Within DFT-PBEsol, tetragonal Au3RhTi4 (I4/mmm, no. 139) is found to have a bulk modulus of 177 GPa.

Within DFT-HSE06, monoclinic Cu4Ni (C2/m, no. 12) is found to have a calculated band gap of 0.0 eV. Experiment gives Cu0.8Ni0.2 (alloy) a band gap of 0 eV (metallic, no gap).